{"formula": "amorphous InGaZnO₄", "case": "Ga atom (with a share of the trapped electrons; neighbours O at 1.86, 1.95 and 1.96 Å; nearest metal Zn at 2.80 Å; 3.11 Å from the defect) at an O vacancy holding one H (charge -1; as H on metal; the missing O was bonded to 2 Ga and 1 Zn; nearest metals Ga at 1.9 Å, Zn at 2.5 Å, Ga at 2.9 Å, Ga at 3.1 Å and In at 3.6 Å)", "xc": "r²SCAN", "remark": "a learned potential made the glass; metals trap two of the electrons, and in HSE06 such forms are almost never as stable as charge +1; includes a lasting rearrangement of the glass", "s-electron gain inside the atomic sphere vs. the same atom with no defect": 0.10}